formula	case	theory	remark	average Be–P bond length (3 bonds of the defect Be, 64-site supercell, single k-point) [angstrom]	mean P–P distance (defect P to 3 neighbours, 64-site cell, 1 k-point) [angstrom]
InP (indium phosphide)	pair made of Be at the In position and antisite P on the In sublattice, charge state 0, Cs symmetry	HSE06 at r2SCAN's lattice	further local modes may be missing	2.253	2.290